With r2SCAN, we obtain for the (100) surface of Ba3Sr2Ca in Cmmm (13.3 Å film) a computed band gap of 0.00 eV.
Calculations on In2GaAl2B3P8 in P222 with HSE06 yield a computed band gap of 1.34 eV.